Q: What does r2SCAN+rVV10 give for C10H14N3NaO5S (P-1)?
A: The electron mass (at 21° from [110]) is 4.5 m_e, the electron mass (at 20° from b) is 16 m_e and the electron mass (at 9° from the normal to the ab plane) is 35 m_e.

Q: What does r2SCAN+rVV10 give for CuC2O2N2H10Cl2 (P-1)?
A: The electron mass (at 14° from a) is 11 m_e and the electron mass (at 13° from b) is 39 m_e.

Task: estimate the r2SCAN+rVV10 result for PdB2S4O16 (P-1).
Answer: electron mass (at 11° from the normal to the ac plane) 43 m_e

Q: What does r2SCAN+U give for Fr2NiF4 (I4/mmm)?
A: The electron mass (in the ab plane) is 5.3 m_e.

Q: What does r2SCAN+rVV10 give for C8H6O4 (P-1)?
A: The electron mass (at 2° from [01−1]) is 1.5 m_e, the electron mass (at 11° from [011]) is 10 m_e and the electron mass (at 8° from the normal to the bc plane) is 32 m_e.

Task: estimate the r2SCAN result for KZr(HPO4)(PO4) (P2/c).
Answer: electron mass (along a) 1.2 m_e, electron mass (along b) 2.1 m_e and electron mass (normal to the ab plane) 40 m_e

Task: estimate the r2SCAN+U result for CsCeCrO4 (Imma).
Answer: electron mass (along b) 17 m_e

Q: What does r2SCAN give for CaAc2RhO6 (P21/c)?
A: The electron mass (at 21° from [101]) is 2.3 m_e, the electron mass (along b) is 5.0 m_e and the electron mass (at 14° from [10−1]) is 11 m_e.

Q: What does r2SCAN give for BiBeF5 (C2/c)?
A: The electron mass (along [101]) is 0.30 m_e, the electron mass (along b) is 4.0 m_e and the electron mass (along [10−1]) is 9.6 m_e.

Task: estimate the r2SCAN result for Ca2OBrF (C2/m).
Answer: electron mass (at 8° from a) 0.44 m_e, electron mass (along b) 0.45 m_e and electron mass (at 8° from the normal to the ab plane) 0.51 m_e

Q: What does r2SCAN+U give for KCeTiO4 (P4/nmm)?
A: The electron mass (in the ab plane) is 0.66 m_e.

Q: What does r2SCAN+rVV10 give for Rb3InBi2 (Ibam)?
A: The electron mass (along a) is 0.093 m_e, the electron mass (along c) is 0.10 m_e and the electron mass (along b) is 0.12 m_e.

Task: estimate the r2SCAN+rVV10 result for Na3CeNp2Se6 (C2/m).
Answer: electron mass (along b) 0.45 m_e, electron mass (at 6° from the normal to the bc plane) 0.68 m_e and electron mass (at 6° from c) 0.74 m_e

Task: estimate the r2SCAN result for mercury(I) monofluorophosphate (Ibam).
Answer: electron mass (along b) 0.24 m_e, electron mass (along c) 0.49 m_e and electron mass (along a) 0.61 m_e

Q: What does r2SCAN+rVV10 give for Cs2YAcS4 (P2/m)?
A: The electron mass (along b) is 0.47 m_e, the electron mass (at 12° from the normal to the bc plane) is 0.54 m_e and the electron mass (at 12° from c) is 0.62 m_e.

Task: estimate the r2SCAN result for MgAs4 (P21/c).
Answer: electron mass (at 26° from [101]) 0.22 m_e, electron mass (along b) 0.49 m_e and electron mass (at 4° from [10−1]) 0.55 m_e